First-principles data

Crystal, Case, Functional, Remark, "Core-level Mo 3d5/2 binding energy (from the Fermi level, calibrated to one measured line) [eV]", Core-level Mo 3d5/2 binding-energy shift (relative to the substrate's own line) [eV]
bare Mo(110), "surface Mo atom (bonded to 10 Mo, and to O of the adsorbate; 0.1 Å above the adsorbate-free surface's top heavy atom; one of 2 alike) beside intact adsorbed MeSO3H, coverage 0.89 per nm²", PBEsol ΔSCF on r²SCAN+rVV10 geometries, "its lab check passed, but had no case like this; at best metastable, as a reacted form is lower", 227.80, -0.10